Computed values

Task: estimate the r²SCAN+rVV10 result for MgCd2Te3 (space group Cc).
Answer: formation energy -0.69 eV/atom

Task: estimate the r2SCAN meta-GGA result for SrBi3O6 (space group R-3).
Answer: calculated band gap 0.00 eV

Task: estimate the GGA-PBEsol result for CaAl2Ge2 (space group P-3m1).
Answer: formation energy -0.41 eV/atom

Q: What does r2SCAN meta-GGA give for Sr3Rh(CN)3 (space group P63/m)?
A: The G-modulus is 23 GPa and the E is 61 GPa.